Simulation summary

* wurtzstannite copper zinc germanium sulfide, Ir_Ge, 1/4 substitution: HSE theoretical widest gap near the Fermi level 0.666 eV, theoretical gap between filled and empty levels 0.666 eV, net spin moment of the cell 1 μB, largest spin moment on one atom 0.403 μB; vs experimental value: undoped Cu2ZnGeS4 (wurtz-stannite, Pmn21): band gap = 2.25 eV (direct)
* chalcopyrite ZnSnAs2 [I-42d], Na substituting for Zn, 1 in 8: r²SCAN theoretical widest gap near the Fermi level 0.255 eV, theoretical gap between filled and empty levels 0.000 eV; vs experimental value: undoped ZnSnAs2 (I-42d): band gap = 0.73 eV